| compound | symmetry | method | average volume per atom [Å^3/atom] |
|---|---|---|---|
| Mg<sub>3</sub>RhCu<sub>2</sub> | P4/mmm, no. 123 | PET-OMAD-S (machine-learned potential) | 14.9 |